Calculated properties

B2GP-PLYP-D3(BJ)//ωB97X-D3(BJ) run on reaction GaF2I(g) + e⁻ → GaF2(g) + I⁻(g) (remark: not checked against measurements) finished: thermochemical threshold energy at 0 K = 0.05 eV
B2GP-PLYP-D3(BJ)//ωB97X-D3(BJ) run on gas-phase ion-pair formation e⁻ + Cu(hfac)(vtms) → Cu(hfac)⁻ + SiMe3(vinyl)⁺ + e⁻, hfac: hexafluoroacetylacetonato, vtms: vinyltrimethylsilane (remark: not checked against measurements) finished: thermochemical threshold energy at 0 K = 9.67 eV
r2SCAN-D4//ωB97X-D3(BJ) run on reaction CdF2(g) + e⁻ → CdF(g) + F⁻(g) (remark: not checked against measurements) finished: thermochemical threshold energy at 0 K = 1.13 eV
B2GP-PLYP-D3(BJ)//ωB97X-D3(BJ) run on gas-phase dissociative ionization e⁻ + SiMe3(NHSiMe3) → SiMe2(NHSiMe3) + CH3⁺ + 2 e⁻ (remark: not checked against measurements) finished: thermochemical threshold energy at 0 K = 13.61 eV
PBE0-D3(BJ)//ωB97X-D3(BJ) run on electron-induced dipolar dissociation of gaseous CF3Br into Br⁻ and CF3⁺ (remark: not checked against measurements) finished: thermochemical threshold energy at 0 K = 8.73 eV
r2SCAN-D4//ωB97X-D3(BJ) run on gas-phase dissociative electron attachment e⁻ + Ta(NtBu)(NMe2)2 → Ta(NtBu)(NMe2)⁻ + NMe2 (remark: not checked against measurements) finished: thermochemical threshold energy at 0 K = 3.37 eV
B2GP-PLYP-D3(BJ)//ωB97X-D3(BJ) run on gas-phase dissociative ionization e⁻ + RhCp(CO)(NMe3) → RhCp(CO)⁺ + NMe3 + 2 e⁻ (remark: not checked against measurements) finished: thermochemical threshold energy at 0 K = 8.48 eV
CCSD(T)//ωB97X-D3(BJ) run on gas-phase Sc(NH2)⁺ production via e⁻ + Sc(NH2)2 → Sc(NH2)⁺ + NH2 + 2e⁻ (remark: not checked against measurements) finished: thermochemical threshold energy at 0 K = 10.33 eV